- Co7Hf (P4/mmm): r2SCAN maximum on-site magnetic moment 2.06 μB, μ_0M_s 1.29 T, abs(P(EF)) 80 %, energy of the lowest non-ferromagnetic order relative to the ferromagnetic state 38 meV per magnetic atom; vs lab value: Co7Hf (orthorhombic): saturation magnetisation 1.08 T
- ZnAg2O2 (P41212), temperature: 900, bands: hse06, carriers: electrons, doping: 19: strained cells' stresses (r²SCAN) longitudinal elastic constant cl (input to AMSET) 143 GPa
- Be4KAs3 (P4/mmm): r2SCAN average volume per atom 17.4 A^3/atom
- Al5Au3Yb2 (Cmc21): r2SCAN heat of formation -0.66 eV/atom
- In3TaSe4 (I-43m): B3LYP calculated band gap Eg 3.03 eV
- (111)-oriented Al2PtFe surface (P4/mmm): r2SCAN workfunction 4.69 eV
- Sb2O3Cl3 (R32): r²SCAN+rVV10 current spin polarization (I_maj − I_min)/(I_maj + I_min) 0.00 %, rms Fermi velocity 2.71 10⁵ m/s, ħω_p (minimum over directions) 0.82 eV, resistivity scaling figure of merit ρ0 × λ 42.7 10⁻¹⁶ Ω m², minimum ρλ over the transport axes 30.8 10⁻¹⁶ Ω m², resistivity scaling figure of merit ρ0 × λ (worst axis) 189.4 10⁻¹⁶ Ω m²
- CaCuB3As (I4/mmm), (001) surface: r2SCAN workfunction 3.98 eV
- V7InO18 (P1), temperature: 300: Boltzmann equation in PET-OMat, on a structure that the potential relaxed and DFT didn't off-diagonal share of the lattice thermal conductivity at 300 K in an MLIP-based BTE calculation 53.92 %, relative contribution of four-phonon processes to the scattering of heat-carrying modes at 300 K, from the Boltzmann transport equation with a machine-learned potential 28.5 %, Λ50 at 300 K (phonon BTE, MLIP) 2.8 nm, 300 K lattice thermal conductivity (LTC) along a from the Peierls–Boltzmann equation using a machine-learned potential 0.91 W/mK, MLIP-BTE κl ∥ b at 300 K 0.86 W/mK, κL,c(300 K) from MLIP + phonon BTE 0.62 W/mK
- Si3F10 (P-1): r²SCAN with independent particles and HSE06's gap, where absorption reaches 1 per μm E(α = 1 μm⁻¹) 2.94 eV
- (10-11)-oriented boron trioxide-I surface: r2SCAN surface energy per unit area 0.38 J/m2; vs lab value: B2O3 (phase not stated): mean surface energy 0.096 J/m² (solid)
- stannite ZnAg2SiSe4, temperature: 300: r2SCAN κL,c(300 K) from DFT (r2SCAN) + phonon BTE 0.61 W/mK
- TaIrRbO6 (P4122): HSE06 calculated band gap Eg 1.70 eV
- (11-2)-oriented W3Ta2Si10 surface (C2/m): r2SCAN workfunction 5.05 eV
- HfPd6O8 (Fm-3m): r2SCAN ρ 7.32 g/cm³, formation energy ΔEcp relative to the most competing phases 47 meV/atom, cohesion energy 4.76 eV/atom
- Sr3BaCs4As4O12 (R3): r2SCAN ρ 4.26 g/cm³, formation energy ΔEcp relative to the most competing phases 27 meV/atom, cohesion energy 4.48 eV/atom